We ran r2SCAN+rVV10 on tetragonal TeO2(101) covered by orthorhombic AuSn4(010) (remark: this method failed a lab check: work of separation) and found that its work of separation W_sep is 0.40 J/m2.

When tetragonal BaWO4(101) covered by rhombohedral KTbS2(0001) is calculated with r2SCAN+rVV10, the work of separation W_sep is 0.82 J/m2, the minimum distance across the interface d_min is 2.53 Å and the interface dipole (ID) is -1.74 eV.

When cubic HoRh(110) covered by orthorhombic Nb5B6(010) is calculated with r2SCAN+rVV10, the work of separation W_sep is 3.46 J/m2, the minimum distance across the interface d_min is 2.59 Å and the contact potential difference Φ(Nb5B6) − Φ(HoRh) is 0.19 eV.

When Pb(111) on a Pt2Si(100) substrate is calculated with r2SCAN+rVV10, the work of separation W_sep is 1.77 J/m2, the W_ad (capped at 2γ_metal) is 0.93 J/m2, the angle of contact is 0 deg and the interfacial separation is 2.42 Å.

When 4H SiC(10-10) covered by tetragonal BaAu2O4(100) is calculated with r2SCAN+rVV10, the work of separation W_sep is 4.43 J/m2, the minimum distance across the interface d_min is 1.61 Å and the interface dipole (ID) is 0.43 eV.

Experiment gives Cu on C (graphite) a work of adhesion of 0.315 J/m² (liquid metal, contact angle). When Cu(111) on C(0001) (graphite structure) is calculated with r2SCAN+rVV10 (remark: this method failed its lab check), the work of separation W_sep is 0.45 J/m2, the W_ad (capped at 2γ_metal) is 0.45 J/m2 and the angle of contact is 139 deg.

We ran r2SCAN+rVV10 on orthorhombic SrIn2O4(001) covered by trigonal La2O3(0001) and found that its work of separation W_sep is 1.27 J/m2, its minimum distance across the interface d_min is 2.16 Å and its interface dipole (ID) is 0.60 eV.

We ran r2SCAN+rVV10 on P42/mnm SnO2(100) on Pnnm RuP2(010) and found that its work of separation W_sep is 1.78 J/m2, its minimum distance across the interface d_min is 1.56 Å and its interface dipole (ID) is 1.17 eV.

When monoclinic MgMoO4(110) covered by trigonal La2O3(0001) is calculated with r2SCAN+rVV10, the work of separation W_sep is 0.98 J/m2, the minimum distance across the interface d_min is 1.97 Å and the interface dipole (ID) is -0.25 eV.

When trigonal Ti2O(0001) covered by hexagonal Y5Si3(0001) is calculated with r2SCAN+rVV10, the work of separation W_sep is 3.09 J/m2, the minimum distance across the interface d_min is 2.60 Å and the contact potential difference Φ(Y5Si3) − Φ(Ti2O) is -0.85 eV.

We ran r2SCAN+rVV10 on rhombohedral GeTe(11-20) covered by cubic ZnS(110) and found that its work of separation W_sep is 0.26 J/m2, its minimum distance across the interface d_min is 2.70 Å and its interface dipole (ID) is 0.30 eV.

We ran r2SCAN+rVV10 on tetragonal RuO2(110) covered by cubic CoSi2(110) and found that its work of separation W_sep is 2.86 J/m2, its minimum distance across the interface d_min is 1.72 Å and its contact potential difference Φ(CoSi2) − Φ(RuO2) is -0.39 eV.

We ran r2SCAN+rVV10 on rhombohedral NaLuS2(10-14) covered by cubic BaTe(100) and found that its work of separation W_sep is 0.43 J/m2, its minimum distance across the interface d_min is 3.09 Å and its interface dipole (ID) is -0.29 eV.

We ran r2SCAN+rVV10 on orthorhombic MgGeN2(010) covered by hexagonal Ho(10-10) (remark: this method failed a lab check: work of separation) and found that its work of separation W_sep is 2.75 J/m2.

When rhombohedral NaInS2(10-14) covered by hexagonal HfB2(11-20) is calculated with r2SCAN+rVV10 (remark: this method failed a lab check: work of separation), the work of separation W_sep is 1.62 J/m2.

When tetragonal Mn3Ga(001) covered by cubic HfIr3(100) is calculated with r2SCAN+rVV10, the work of separation W_sep is 6.15 J/m2, the minimum distance across the interface d_min is 2.61 Å and the contact potential difference Φ(HfIr3) − Φ(Mn3Ga) is 0.93 eV.

We ran r2SCAN+rVV10 on tetragonal NbRu(110) covered by tetragonal YSi2(103) and found that its work of separation W_sep is 3.51 J/m2, its minimum distance across the interface d_min is 2.31 Å and its contact potential difference Φ(YSi2) − Φ(NbRu) is -0.18 eV.

We ran r2SCAN+rVV10 on orthorhombic AlTaO4(010) covered by hexagonal Nd(0001) (remark: this method failed a lab check: work of separation) and found that its work of separation W_sep is 1.77 J/m2.

When orthorhombic Ag3AsS4(010) covered by rhombohedral Bi2Te2Se(0001) is calculated with r2SCAN+rVV10, the work of separation W_sep is 0.28 J/m2, the minimum distance across the interface d_min is 3.17 Å and the interface dipole (ID) is -0.35 eV.

When Al(111) on a Si-terminated La2SiO5(010) substrate is calculated with r2SCAN+rVV10 (remark: this method failed its lab check), the work of separation W_sep is 0.83 J/m2, the W_ad (capped at 2γ_metal) is 0.83 J/m2 and the angle of contact is 101 deg.

When AgMg(110) on a TaN-terminated Ta2N(10−11) substrate is calculated with r2SCAN+rVV10, the work of separation W_sep is 2.07 J/m2, the W_ad (capped at 2γ_metal) is 2.07 J/m2, the angle of contact is 25 deg and the interfacial separation is 2.09 Å.

We ran r2SCAN+rVV10 on orthorhombic Cr3C(010) covered by tetragonal WSi2(110) and found that its work of separation W_sep is 5.54 J/m2, its minimum distance across the interface d_min is 2.30 Å and its contact potential difference Φ(WSi2) − Φ(Cr3C) is -0.44 eV.

We ran r2SCAN+rVV10 on hexagonal AlN(10-10) covered by tetragonal Ta2Ni(101) (remark: this method failed a lab check: work of separation) and found that its work of separation W_sep is 2.88 J/m2.

We ran r2SCAN+rVV10 on hexagonal Hf(0001) covered by cubic ScPd3(111) and found that its work of separation W_sep is 4.35 J/m2, its minimum distance across the interface d_min is 2.75 Å and its contact potential difference Φ(ScPd3) − Φ(Hf) is -0.08 eV.